Computed values

Q: What does HSE06 on r²SCAN+rVV10 geometries give for Y in place of Zr paired with a vacancy of O at the 180° domain wall on (010) in polar orthorhombic (Pca21) ZrO2 (with the tetragonal pattern kept and the polar layers in register, charge +1, defect at (0, 0, 0) and (-0.25, -0.25, 0.25) of the non-polar parent's cell, 3-fold O site, one defect per 54 Å² of wall) (remark: not checked against measurements; uncorrected for its images' field, which can attract the wall)?
A: The absolute domain-to-domain energy difference of the defect is 0.032 eV.

Task: estimate the r²SCAN on r²SCAN+rVV10 geometries result for lanthanum substituted for hafnium at the head-to-tail 90° domain wall on the (011) plane of HfO₂ (space group Pca2_1) (a twin that exchanges b and c, by the operation (a,c,b), charge -1, defect at (0, 0, 0) of the non-polar parent's cell, one defect per 74 Å² of wall) (remark: not checked against measurements; the periodic cell distorts the wall's potential step; uncorrected for its images' field, which can attract the wall).
Answer: absolute domain-to-domain energy difference of the defect 0.000 eV

Q: What does LDA on r²SCAN+rVV10 geometries give for V_O point defect at the 180° DW on (010) in o-Hf₀.₅Zr₀.₅O₂ (Pca2_1) (with the tetragonal pattern kept and the polar layers in register, cations ordered in planes that alternate along c, charge +2, defect at (0.25, 0.75, 0.25) of the non-polar parent's cell, 3-fold O site, one defect per 53 Å² of wall) (remark: not checked against measurements; uncorrected for its images' field, which can attract the wall)?
A: The absolute domain-to-domain energy difference of the defect is 0.003 eV.

Task: estimate the PBEsol on r²SCAN+rVV10 geometries result for paired Al_Hf and V_O at the 180° DW on (010) in o-HfO₂ (Pca2_1) (with the tetragonal pattern kept and the polar layers in register, charge +1, defect at (0, 0, 0) and (-0.25, -0.25, 0.25) of the non-polar parent's cell, 3-fold O site, one defect per 53 Å² of wall) (remark: not checked against measurements; uncorrected for its images' field, which can attract the wall).
Answer: absolute domain-to-domain energy difference of the defect 0.035 eV

Q: What does r²SCAN+rVV10 give for V_O point defect at the 180° DW on (010) in o-HfO₂ (Pca2_1) (with the tetragonal pattern kept and the polar layers in register, at -1% biaxial strain across the polar axis, charge +2, defect at (0.25, 0.25, 0.25) of the non-polar parent's cell, 4-fold O site, one defect per 53 Å² of wall) (remark: not checked against measurements; uncorrected for its images' field, which can attract the wall)?
A: The absolute domain-to-domain energy difference of the defect is 0.000 eV.

Q: What does LDA on r²SCAN+rVV10 geometries give for paired La_Hf and V_O at the 180° DW on (100) in o-Hf₀.₅Zr₀.₅O₂ (Pca2_1) (with the tetragonal pattern reversed and the polar layers in register, cations ordered in planes that alternate along c, charge +1, defect at (0, 0, 0) and (-0.25, -0.25, -0.25) of the non-polar parent's cell, 3-fold O site, one defect per 51 Å² of wall) (remark: not checked against measurements; the defect changes its form as the wall passes; uncorrected for its images' field, which can attract the wall)?
A: The absolute domain-to-domain energy difference of the defect is 1.567 eV.

Q: What does r²SCAN on r²SCAN+rVV10 geometries give for paired Al_Zr and V_O at the 180° DW on (100) in o-ZrO₂ (Pca2_1) (with the tetragonal pattern reversed and the polar layers in register, charge +1, defect at (0, 0, 0) and (0.25, -0.25, 0.25) of the non-polar parent's cell, 3-fold O site, one defect per 51 Å² of wall) (remark: not checked against measurements; the defect changes its form as the wall passes; uncorrected for its images' field, which can attract the wall)?
A: The absolute domain-to-domain energy difference of the defect is 0.008 eV.